DFT results

r2SCAN+U+rVV10 shifted to the HSE06 gap gives rhombohedral CoNa6Br6Cl2 in R-3m, #166 a n(0) of 1.70, a high-frequency dielectric constant ε∞ of 2.88, a refractive index n (λ = 589 nm) of 1.73, a Vd of 35, a threshold energy for direct absorption of 1 per micrometer of 4.41 eV and a calculated optical absorption onset relative to Eg of 0.45 eV.
HSE06 predicts that SrCrF4 in I4/mcm has a calculated band-gap energy of 4.35 eV.
r2SCAN predicts that monoclinic Ni2Ba2Ge2N in C2/m, #12 has an elastic constant C46 of 8.7 GPa.
r2SCAN predicts that monoclinic UCuSr2O6 in C2/m, #12 has a calculated band-gap energy of 1.39 eV.
r2SCAN gives trigonal barium zinc niobium oxide (Ba3ZnNb2O9) in P-3m1, #164 an energy spacing of the two uppermost valence bands of 0.00 eV.
r2SCAN gives cubic Ni4LaCa in F-43m, #216 an average partial charge on calcium by Bader partitioning of 1.24 e, an average partial charge on lanthanum by Bader partitioning of 1.14 e and an average partial charge on nickel by Bader partitioning of -0.59 e.
HSE06 predicts that monoclinic C5H7BClNO2 in Pc, #7 has a calculated Eg^dir of 4.54 eV and a calculated band gap with SOC of 4.53 eV.
r2SCAN predicts that TiTa2C3 in Immm has a K0 of 315 GPa.